Calculations on the Sr-Pd-Ga compound SrPdGa (space group P63/mmc, #194) with DFT-r2SCAN yield a strontium 4d density of states at the Fermi energy per eV per strontium atom of 0.44, a palladium 4d density of states at the Fermi energy per eV per palladium atom of 0.21, a gallium 4s density of states at the Fermi energy per eV per gallium atom of 0.051 and a gallium 4p density of states at the Fermi energy per eV per gallium atom of 0.96.
Calculations on the Ba-Ga-Al compound BaGaAl (space group P4/nmm, #129) with DFT-r2SCAN yield a barium 5d density of states at the Fermi energy per eV per barium atom of 0.16, a gallium 4s density of states at the Fermi energy per eV per gallium atom of 0.007, a gallium 4p density of states at the Fermi energy per eV per gallium atom of 0.15 and an aluminum 3p density of states at the Fermi energy per eV per aluminum atom of 0.098.
Calculations on the Fe-Rh-Ir-Pt compound FeRhIrPt (space group Pmmm, #47) with DFT-r2SCAN yield a bulk modulus B of 269 GPa.
With DFT-r2SCAN, we obtain for Ta3WB4 (space group Pm) an interband ε2 at 0.5 eV of 48, an interband ε2 at 0.75 eV of 41, an interband ε2 at 1 eV of 33, an interband ε2 at 1.25 eV of 29, an interband ε2 at 1.5 eV of 23 and an interband ε2 at 2 eV of 19.
With r²SCAN+rVV10, we obtain for Ce5Sb3 (space group P63/mcm) a saturation magnetization of 0.20 T and a spin polarization at the Fermi level of 37 %.
Calculations on strontium aluminum iridium oxide (Sr4AlIrO8) (space group P21/c, #14) with DFT-r2SCAN yield a formation enthalpy of -2.64 eV/atom.
Calculations on scandium nickel silicide (Sc2Ni3Si) (space group P63/mmc, #194) with DFT-r2SCAN yield an interband ε2 at 0.5 eV of 82, an interband ε2 at 0.75 eV of 51, an interband ε2 at 1 eV of 38, an interband ε2 at 1.25 eV of 30, an interband ε2 at 1.5 eV of 27 and an interband ε2 at 2 eV of 20.
Calculations on the Y-Mg-Cu compound Y3Mg4Cu2 (space group C2/m, #12) with DFT-r2SCAN yield a reflectance at 450 nm of 55 %, a reflectance at 550 nm of 60 %, a reflectance at 633 nm of 63 % and a reflectance at 650 nm of 63 %.
With DFT-r2SCAN, we obtain for the Sr-Ag-Au compound SrAgAu4 (space group F-43m, #216) a mean atomic volume of 20.6 Å3/atom.
With DFT-r2SCAN, we obtain for NbMnAl2 (space group P4/mmm) a ⟨V_Bader⟩(Nb) of 17.9 Å³, a ⟨V_Bader⟩(Mn) of 15.8 Å³ and a ⟨V_Bader⟩(Al) of 13.8 Å³.
With r²SCAN+rVV10, we obtain for the Mg-In-Bi compound Mg7InBi6 (space group R3, #146) an In 5s orbital occupancy per atom of 1.2, a band center ε_5s − EF of occupied In states of -5.25 eV, an In 5p orbital occupancy per atom of 1.7, a Bi 6s orbital occupancy per atom of 1.8, a band center ε_6s − EF of occupied Bi states of -10.50 eV and a Bi 6p orbital occupancy per atom of 4.4.
With DFT-r2SCAN, we obtain for RbSi3BO8 (space group C2, #5) a distance to the convex hull of 1 meV atom⁻¹, a cohesion energy of 6.24 eV/atom and a mass per unit volume of 3.06 g/cm3.
With DFT-r2SCAN, we obtain for AgCO3 (space group C2/c, #15) a net magnetic moment μ of 0.00 μB/atom.
Calculations on the Hf-Ta-Fe compound HfTaFe4 (space group F-43m, #216) with DFT-r2SCAN yield a mean atomic volume of 13.9 Å3/atom.
With DFT-r2SCAN, we obtain for Tb6Mn23 (space group Fm-3m) a Tb 5d orbital occupancy per atom of 2.4, a band center ε_5d − EF of occupied Tb states of -1.95 eV, a Mn 3d orbital occupancy per atom of 5.6 and a band center ε_3d − EF of occupied Mn states of -3.07 eV.
Calculations on lithium hafnium tin sulfide (LiHfSnS4) (space group Imma, #74) with DFT-r2SCAN yield a ηQ(Sn) of 0.73.
Calculations on lithium lanthanum tin sulfide (LiLa3SnS7) (space group P63, #173) with r²SCAN shifted to the HSE06 gap yield a n(0) of 2.49, an ε∞ of 6.19, an index of refraction at 589 nm of 2.63, a birefringence in the long-wavelength limit of 0.003, a refractive-index anisotropy at 589 nm of 0.009 and an Abbe number of 13.
With DFT-r2SCAN, we obtain for the Sc-Fe-Zn compound ScFe4Zn8 (space group I4/mmm, #139) a formation enthalpy of -0.06 eV/atom.
Calculations on chromium iron antimonide (CrFe3Sb4) (space group P-3m1, #164) with DFT-r2SCAN yield a net magnetic moment μ of 0.00 μB/atom.
Calculations on MnCr3(PO4)6 (space group P1) with r²SCAN+U yield an effective mass of electrons of 5.30 m0.
With DFT-r2SCAN, we obtain for the Mg-In-Ga-Sn compound MgIn2GaSn2 (space group Ibam, #72) a calculated Eg of 0.00 eV.
With DFT-r2SCAN, we obtain for the Pd-Pt-Zn compound Pd3Pt4Zn (space group C2/m, #12) a G of 59.4 GPa, a Young's modulus E of 164 GPa, a Poisson's ratio (μ) of 0.38, a mass per unit volume of 16.2 g/cm3, a bulk modulus (K) of 220 GPa and an elastic anisotropy (universal index) of 1.1.
With DFT-r2SCAN, we obtain for SmCuTeS (space group Pbca, #61) a zz component of the Cu electric-field-gradient tensor in its principal axis system of 1.73 ×10²¹ V/m², a ηQ(Cu) of 0.77, a Cu quadrupolar coupling magnitude of 9.21 MHz, a highest zero-field quadrupole resonance frequency of the Cu nuclei of 5.04 MHz, a zz component of the Te electric-field-gradient tensor in its principal axis system of 9.44 ×10²¹ V/m² and a ηQ(Te) of 0.57.
Calculations on antifluorite Li2Se with DFT-HSE06 yield a calculated Eg of 3.82 eV.